DFT results

Sn at the Σ3 (111)[1-10] symmetric tilt grain boundary in bcc W (one solute atom per 0.70 nm²) was studied in RPBE (remark: only its sign in r2SCAN was checked against measurements), where its Rice-Wang change in cleavage work per impurity atom (negative when embrittling), impurity at its minimum-energy site on either cleaved surface equals -1.94 eV.

Within RPBE, Zr at the Σ5 (310)[001] symmetric tilt grain boundary in fcc Al (one solute atom per 1.01 nm²) (remark: only its sign in r2SCAN was checked against measurements; may depend on the cell's size) is found to have a Rice-Wang change in cleavage work per impurity atom (negative when embrittling), impurity at its minimum-energy site on either cleaved surface of 0.65 eV.

Cu substituting for Ni at the NiAl(110)/Ta-terminated WC-type TaN(0001) coincidence interface (1.51 nm² of interface per solute atom, surface cell ratio 13:20, relative rotation 16.1°, residual TaN strain 1.5% / -0.6%) was studied in r2SCAN (remark: this method missed its lab check; an idealized interface, with no sites tried inside the TaN; the host has moments that may be an artifact; the conductor would break within itself first), where its Rice-Wang change in cleavage work per impurity atom (negative when embrittling), impurity left on the NiAl side of the cleaved interface equals -0.19 eV and its change in work of separation per unit area, solute on the NiAl fracture surface equals -0.02 J/m2.

Within PBEsol, the Zr atom at the [1$\bar{1}$00]-axis symmetric tilt grain boundary on the (11$\bar{2}$1) plane of hcp Ru (area per solute atom of 0.84 nm²) (remark: only its sign in r2SCAN was checked against measurements) is found to have a ΔW$_{sep}$ per solute atom (Rice-Wang), as-cleaved solute site, negative for embrittlement of -1.06 eV.

the C54 TiSi$_{2}$(001)/wurtzite AlN(000$\bar{1}$) (N-terminated) coincidence interface with S at a substitutional Ti site (one solute atom in 0.79 nm², cells matched 4:9 at the surfaces, in-plane twist 0.1°, AlN strains 2.5% and 1.9%, abc setting ordered shortest to longest) was studied in r2SCAN (remark: this method missed its lab check; an idealized interface, with no sites tried inside the AlN; may depend strongly on the coverage; the conductor would break within itself first; the fracture surfaces are metastable), where its Rice-Wang change in cleavage work per impurity atom (negative when embrittling), impurity left on the TiSi$_{2}$ side of the cleaved interface equals -3.07 eV and its change in work of separation per unit area, solute on the TiSi$_{2}$ fracture surface equals -0.63 J/m2.

Within RPBE, hafnium segregated at the Mo(110)∥TiN(001) coincidence interface (0.84 nm² of interface per solute atom, surface cell ratio 12:10, relative rotation 26.2°, residual TiN strain -1.9% / -4.1%) (remark: the same calculation in r2SCAN missed its lab check; an idealized interface, with no sites tried inside the TiN; the fracture surfaces are metastable) is found to have a Rice-Wang change in cleavage work per impurity atom (negative when embrittling), impurity left on the Mo side of the cleaved interface of -0.29 eV.

Hf at the Cu(111)/Ta$_{2}$N(0001) coincidence interface (trigonal Ta$_{2}$N, Ta-terminated) (0.72 nm² of interface per solute atom, surface cell ratio 13:9, relative rotation 13.9°, residual Ta$_{2}$N strain -1.2% / -1.2%) was studied in r2SCAN (remark: this method missed its lab check; an idealized interface, with no sites tried inside the Ta2N; the conductor would break within itself first), where its Rice-Wang change in cleavage work per impurity atom (negative when embrittling), impurity left on the Cu side of the cleaved interface equals 0.07 eV and its ΔW$_{sep}$ per unit area, solute staying with the Cu slab on separation equals 0.02 J/m2.

Si segregated to the coincidence interface between Cu(001) and TiN(001) (0.83 nm² of interface per solute atom, surface cell ratio 13:9, relative rotation 33.7°, residual TiN strain 1.5% / 1.5%) was studied in PBEsol (remark: the same calculation in r2SCAN missed its lab check; an idealized interface, with no sites tried inside the TiN), where its Rice-Wang change in cleavage work per impurity atom (negative when embrittling), impurity left on the Cu side of the cleaved interface equals -0.06 eV.

Within rev-vdW-DF2, W_Si at the coincidence-site interface between C54 TiSi$_{2}$(001) and bilayer graphene (area per solute 0.59 nm², surface cells matched 1:4, θ = 0.1°, ε$_{graphene}$ = -2.8% and -3.4%, a < b < c convention) (remark: the same calculation in r2SCAN missed its lab check; an idealized interface, with no sites tried inside the graphene; may depend strongly on the coverage; the fracture surfaces are metastable) is found to have a Rice-Wang change in cleavage work per impurity atom (negative when embrittling), impurity left on the TiSi$_{2}$ side of the cleaved interface of -0.18 eV.

Within PBEsol, interfacial Ni in the Rh(111)/Si$_{3}$N$_{4}$(0001) coincidence interface (beta polymorph of Si$_{3}$N$_{4}$) (1.56 nm² of interface per solute atom, surface cell ratio 25:3, relative rotation 30°, residual Si$_{3}$N$_{4}$ strain 2% / 2%) (remark: the same calculation in r2SCAN missed its lab check; an idealized interface, with no sites tried inside the Si3N4; the fracture surfaces are metastable; includes a transfer of charge that parted faces wouldn't have) is found to have a Rice-Wang change in cleavage work per impurity atom (negative when embrittling), impurity left on the Si$_{3}$N$_{4}$ side of the cleaved interface of 0.89 eV.

Within PBEsol, Sn substituting for Al at the Σ3 (111)[1-10] symmetric tilt grain boundary in CsCl-type RhAl (one solute atom per 0.61 nm²) (remark: not checked against measurements; the fracture surfaces are metastable) is found to have a Rice-Wang change in cleavage work per impurity atom (negative when embrittling), impurity at its minimum-energy site on either cleaved surface of -2.00 eV.

Rh at the Σ11 (332)[1-10] symmetric tilt grain boundary in bcc Mo (one solute atom per 0.93 nm²) was studied in RPBE (remark: only its sign in r2SCAN was checked against measurements), where its Rice-Wang change in cleavage work per impurity atom (negative when embrittling), impurity at its minimum-energy site on either cleaved surface equals 0.19 eV.